ordered Si0.5Sn0.5(10-10) surface in P-3m1, 11.0 Å thick hydrogen-passivated film
functional: DFT (LDA)
remark: doubtful: it includes the strain energy of another functional's geometry
surface energy relative to the bulk and H2 molecules: 0.180 J/m²

rock salt lead selenide, Zn_{Pb} defect, site fraction 1/16
functional: DFT-r2SCAN
theoretical widest gap near the Fermi level: 0.659 eV
theoretical gap between filled and empty levels: 0.659 eV
measured: undoped PbSe (NaCl type, Fm-3m): band gap 0.26 eV (at L)

intermetallic Fe5Co in P-1
functional: DFT-HSE06
density of states within about 0.4 eV of the Fermi level: 0.408 states/eV per atom
spin polarisation near the Fermi level: -47.47 %
largest spin moment on one atom: 3.188 μB

BaSr3S4 in P4/mmm, (110) surface, 6.1 Å film
functional: PBEsol+D3(BJ)
remark: doubtful: it includes the strain energy of another functional's geometry
surface energy: 0.7 J/m²

ZrGaSe (zirconium gallium selenide) in P4/nmm, (100)-oriented surface, film thickness 9.1 Å
functional: HISS
theoretical band gap: 0.0 eV

Pb2CdSeTe2(11-20) surface in P3m1, film thickness 8.7 Å
functional: DFT-HSE06
mean distance to the nearest neighbour: 2.851 Å
distance between the film's outermost nuclei: 7.612 Å
shortest distance between two atoms: 2.635 Å

intermetallic Ta2Re5 in C2/m
functional: DFT-r2SCAN
mean distance from Re to its 8 nearest neighbours: 2.730 Å

In5Ga3Te8 in I4/mmm, neutral Ga vacancy (site 2 of 2), 32-atom cell
functional: vdW-DF2
density of states within about 0.4 eV of the Fermi level: 0.394 states/eV per atom

intermetallic HfIn2(001) surface in I4_1/amd, film thickness 6.7 Å
functional: MS-B86bl
remark: doubtful: it includes the strain energy of another functional's geometry
surface energy: 1.2 J/m²

intermetallic CaIrIn4(001) surface in Pmma, film thickness 22.3 Å
functional: HSEsol
theoretical band gap: 0.0 eV

KAuCl2 (potassium gold chloride) in C2/m, (010)-oriented surface, film thickness 14.8 Å
functional: DFT-HSE06
theoretical band gap: 4.8 eV

Ra2GeO4 in I4/mmm
functional: DFT-PBEsol
volume: 16 Å³ per atom

Ti5V3C2N2(010) surface in Cm, film thickness 10.2 Å
functional: DFT-r2SCAN
surface energy: 2.4 J/m²

SnTa2S6 (tin tantalum sulfide) in P-1
functional: SOGGA
density of states within about 0.4 eV of the Fermi level: 0.245 states/eV per atom

YSc2N3 (yttrium scandium nitride) in P4/nmm, (001)-oriented surface, film thickness 13.8 Å
functional: DFT-HSE06
mean distance to the nearest neighbour: 2.226 Å
distance between the film's outermost nuclei: 11.24 Å
shortest distance between two atoms: 2.206 Å

intermetallic MgSc3Ni2(110) surface in P4/mmm, film thickness 8.9 Å
functional: DFT-r2SCAN
work function: 3.4 eV

Ti3AsSe3(0001) surface in P6_3/m, film thickness 8.8 Å
functional: TM
theoretical band gap: 0.0 eV

Sn3S4Se2 in C2/m, 2D slab, layer number N = 1
functional: HSE06@PBE
theoretical smallest direct gap: 1.760 eV

MgNi2In4 in R-3m, (11-20) surface, 10.7 Å film
functional: WC
work function: 4.0 eV

intermetallic W2CoPt(100) surface in I4/mmm, film thickness 9.4 Å
functional: DFT-r2SCAN
mean distance to the nearest neighbour: 2.606 Å
distance between the film's outermost nuclei: 7.458 Å
shortest distance between two atoms: 2.568 Å

intermetallic TiCu4(001) surface in Pnma, film thickness 19.2 Å
functional: DFT-PBEsol
surface energy: 2.1 J/m²

tetragonal platinum(II) sulfide, Lu_{Pt} defect, site fraction 1/16
functional: optB88-vdW
remark: doubtful: it includes the strain energy of another functional's geometry
substitution energy: -2.8 eV

CTAS (Ca3Al3Si2TaO14), Cd_{Al} defect, site fraction 1/9
functional: DFT-PBEsol
theoretical widest gap near the Fermi level: 4.211 eV
theoretical gap between filled and empty levels: 0.159 eV

intermetallic CuSnBi in F-43m
functional: DFT-PBEsol
shear modulus (Hill average): 14.38 GPa
Young's modulus (Hill average): 40.37 GPa
elastic constant C11: 132.7 GPa
elastic constant C12: 38.52 GPa
elastic constant C44: 4.58 GPa
Poisson's ratio (Hill average): 0.404